Crystal  Space group  System  Functional  Electron affinity [eV]
C2N7PtSr6(110)  P21212, no. 18  Sr termination above N, Sr, N and 2 N, from the bulk band edges  r²SCAN  1.93
berthierite (FeS4Sb2)  Pnma, no. 62  (102) facet, Sb termination above S, from the bulk band edges  r²SCAN  4.18
ordered In0.5Al0.5Sb(01-18)  R3m, no. 160  InAlSb2 termination above InAlSb2, from the bulk band edges  r²SCAN+rVV10  3.86
tetragonal AgGaS2(101)  -  S termination above Ga, from the bulk band edges  HSE  4.34